Calculated properties

CaO3, (010) slab, thickness of about 9 Å, with substitution of the outermost O by Se / HSE12s / electron affinity: 3.64 eV
orthorhombic ScTaC2 [Pmmn, #59] / DFT-r2SCAN / cell length a: 3.203 Å / unit cell dimension b: 4.527 Å / unit-cell parameter c: 6.477 Å
Hg2InSe [C2/m] / HISS / computed band gap: 0.00 eV
hexagonal YScCS [P63mc, #186] / DFT-PBEsol / formation enthalpy: -1.35 eV atom⁻¹
rhombohedral Co4NiCu [R3, #146], Al-for-Co substitution (AlCo) (next to 6 Co, 3 Cu and 3 Ni), 1 of 16 replaced / r2SCAN+rVV10 / energy of substitution: -0.91 eV
Ni6BSn2 [Fm-3m], neutral B-on-Ni antisite, 36-atom cell / DFT (LDA) / DOS within ~0.4 eV of E_F: 0.580 states/eV per atom
rhombohedral GeBi2Te4 [R-3m, #166], S-for-Te substitution (STe) (3-fold site), 1 of 16 replaced / DFT-HSE06 / computed largest energy gap near the Fermi level: 1.080 eV / computed E_gap (HOMO-LUMO): 1.080 eV; vs lab value: undoped GeBi2Te4 (R-3m): band gap = 0.18 eV
Ag3MnF7 [Cm] / DFT-HSE06 / highest spin moment of any atom: 2.691 μ_B
hexagonal MgCuAs [P63mc, #186], (10-10) surface, d_slab = 10.6 Å / HSEsol (remark: doubtful: the gap is so narrow that the bands may be crossed or inverted) / computed lowest direct bandgap: 0.368 eV
tetragonal LiSr2RuO6 [I4/m, #87], (1 0 0) surface, d_slab = 8.2 Å / DFT (LDA) / DOS within ~0.2 eV of E_F: 0.554 states/eV per atom / spin polarisation near the Fermi level: 52.35 % / highest spin moment of any atom: 0.940 μ_B
tetragonal Ba2HfS2Se2 [I4/mmm, #139] / DFT-PBEsol / Hill shear modulus: 30.27 GPa / Hill Young's modulus E_H: 77.63 GPa / second-order elastic constant C11: 132.0 GPa / second-order elastic constant C12: 30.39 GPa / second-order elastic constant C13: 26.55 GPa
rhombohedral CoNiCu2 [R3m, #160], (11-20) surface, d_slab = 3.7 Å / DFT (LDA) / computed band gap: 0.00 eV
monoclinic In8Te3Se2S3 [Cm, #8], neutral In antisite on the Te site (InTe) (site 1 of 3), 48-atom simulation cell / MS1 / DOS within ~0.4 eV of E_F: 0.323 states/eV per atom
hexagonal RbK2Bi [P-6m2, #187], (11-20) surface, d_slab = 12.4 Å / HISS+SOC / VBM depth below vacuum: 2.38 eV
orthorhombic Ti2MoGe6 [C222, #21], (0 0 1) surface, d_slab = 20.1 Å / DFT-PBEsol / DOS within ~0.2 eV of E_F: 0.580 states/eV per atom
rhombohedral Cd5SSeTe3 [R3m, #160] / DFT-PBEsol / second-order elastic constant C44: 12.36 GPa / VRH Poisson's ratio: 0.357 / longitudinal wave velocity of the polycrystalline aggregate: 3.395 km/s / polycrystalline transverse sound velocity: 1.602 km/s / θ_D from elastic constants: 170.8 K
CoPt4Ni3Si4 [Pm], neutral Pt vacancy (12-fold site), 24-atom cell / OFR2 / DOS within ~0.4 eV of E_F: 0.327 states/eV per atom
Ga4VO8 [C2/m], Co substituting for Ga (4-fold site), 1 in 8 / DFT-r2SCAN / total spin magnetic moment of the cell: 4 μ_B / highest spin moment of any atom: 2.533 μ_B
Zr2PdAl [P4/mmm], Hf substituting for Zr, 1 in 16 / DFT-PBEsol / DOS within ~0.4 eV of E_F: 0.737 states/eV per atom
tetragonal BaPtZn3 [I4mm, #107] / mBEEF / DOS within ~0.4 eV of E_F: 0.476 states/eV per atom
Ca2Sc2Sb2P [I4/mmm], (100) surface, 7.2 Å film / DFT-HSE06 / work function φ: 3.27 eV
orthorhombic SnGeTe2 [Pmc21, #26], 2D sheet, 3-layer stack / DFT-r2SCAN (remark: doubtful) / VBM depth below vacuum: 3.77 eV
tetragonal PrB4 [P4/mbm, #127], (1 0 0) surface, d_slab = 3.6 Å / DFT-PBEsol / magnetization M: 0.42 μ_B/atom
SnAsTe3, P-for-As substitution (PAs) in a sheet, 1 of 7 replaced / r2SCAN+SOC (remark: doubtful: the cells may differ in a second way, such as a distortion that only some of them made, so their differences needn't come from the stated change) / work function φ: 5.01 eV
tetragonal CdIn2SnP4 [I-42m, #121] / DFT-PBEsol / mean atomic volume: 25.2 Å^3/atom
cubic CaYPt2 [Fm-3m, #225], (1 1 0) surface, d_slab = 7.3 Å / DFT-PBEsol / surface energy γ: 1.06 J/m²
cubic Ag4Ta3NbO12 [Im-3m, #229] / MS1 (remark: doubtful: it includes the strain energy of another functional's geometry) / formation enthalpy: -1.97 eV atom⁻¹
LuBiO4 [P21/c], (001) surface, 7.6 Å film / DFT-r2SCAN / surface energy γ: 1.26 J/m²
Rh2Pt3 [I4/mmm], (110) surface, 7.7 Å film / HISS / work function φ: 5.61 eV
Sc3GaO [P63/mmc], Al substituting for Ga, 1 in 6 / DFT (LDA) / DOS within ~0.4 eV of E_F: 0.808 states/eV per atom
orthorhombic Mg2Pd3Cu3 [Pmmm, #47] / DFT-HSE06 / DOS within ~0.4 eV of E_F: 0.183 states/eV per atom
tetragonal Ga3Al2N2P3 [I-4m2, #119] / r2SCAN+D3(BJ) / formation enthalpy: -0.57 eV atom⁻¹